HSE gives a Ge dangling bond (backed by three Ge) with added OH near the HfO2/Ge(001) interface (0.6 Å deep in Ge, interface 2, bottom Ge(001)/HfO2 interface) (remark: one site in one model; the site was built around H, so may be tight; a lower structure may be missing; the passivant also bonds to other atoms; not checked against measurements) a BE relative to a free OH radical (positive = bound), charge state -1 initial and final of 2.56 eV.
r²SCAN predicts that a Ge dangling bond (backed by two Ge and one O) with added OH near the interface of GeO2 on Ge(001) (0.8 Å into the Ge from interface 1) (remark: one site in one model; the site was built around H, so may be tight; a lower structure may be missing; the passivant also bonds to other atoms; its depth differs with its charge; not checked against measurements) has a BE relative to a free OH radical (positive = bound), charge state 0 initial and final of 3.87 eV, a binding energy (bound if positive) w.r.t. the free OH radical, p-type limit with EF at the VBM of Ge of 3.87 eV, a passivation energy relative to a free OH radical (positive for binding), mid-gap Fermi level in Ge of 3.79 eV and an energy to remove the bound OH as a free radical, with EF at the CBM of Ge of 3.66 eV.
HISS predicts that a Ga dangling bond (backed by three N) with added OH near the interface of SiO2 on the polar faces of GaN (0.7 Å into the GaN from interface 1, the Ga face, (0001), of GaN against SiO2) (remark: one site in one model; the site was built around H, so may be tight; a lower structure may be missing; the passivant also bonds to other atoms; its depth differs with its charge; not checked against measurements) has an Eb(OH) relative to the isolated OH radical, Eb > 0 if bound, EF = EV of GaN of 1.18 eV and an Eb (>0 bound, free OH radical reference) at midgap EF of GaN of 3.21 eV.
HISS predicts that a Ga dangling bond (backed by three N) with added OH near the interface of Si3N4 on the polar faces of Al0.25Ga0.75N (0.6 Å into the Al0.25Ga0.75N from interface 1, the metal face, (0001), of Al0.25Ga0.75N against Si3N4) (remark: one site in one model; the defect moves or rebonds away from this site; the site was built around H, so may be tight; a lower structure may be missing; the passivant also bonds to other atoms; its depth differs with its charge; not checked against measurements) has an OH removal energy to a free OH radical with EF at the Al0.25Ga0.75N conduction-band minimum of 3.84 eV.